DFT results

formula & symmetry & theory & remark & energy of mixing from TaB2 and MoB2 in the P6/mmm structure [meV/atom] \\
\hline
Ta2MoB6 & R-3m, no. 166 & rSCAN & doubtful: the cell and its end members may not have kept one structure & 4.423 \\